Calculated properties

Within r2SCAN molecular dynamics, the recoil ejection of S from the surface of bare zinc-blende ZnS(110) (S atom 0.01 Å below the topmost atom, with 3 S-Zn bonds to the surface, 7.819 eV recoil along the outward surface normal, 1.22 nm² cell, 0 K, single trajectory) is found to have a magnetic moment within the S's atomic spheres (at 7.97 fs) of 0.00 μB, a magnetic moment within the S's atomic spheres (at 16.72 fs) of 0.00 μB, a magnetic moment within the S's atomic spheres (at 25.25 fs) of 0.00 μB, a magnetic moment within the S's atomic spheres (at 38.03 fs) of 0.31 μB, a magnetic moment within the S's atomic spheres (at 54.18 fs) of 0.86 μB and a magnetic moment within the S's atomic spheres (at 77.17 fs) of 0.97 μB.